First-principles data

| formula | case | theory | remark | avg. effective CN of Al | mean aluminum bond length ⟨d⟩ [angstrom] | mean QTAIM charge of Al [e] | nearest Al–H separation [angstrom] | change in bond vectors far from the dopant atoms (mean) [angstrom] |
|---|---|---|---|---|---|---|---|---|
| freestanding HfO2 membrane with (-111) faces and 6 cation layers, derived from the monoclinic P21/c polymorph | with 2 H2O taken up on each face, doped with 1 Al for Hf and 1 interstitial H per 44 Å² cell, dopants in the second cation layer | r2SCAN+rVV10 | not checked against measurements | 6.0 | 1.951 | 2.53 | 2.12 | 0.00 |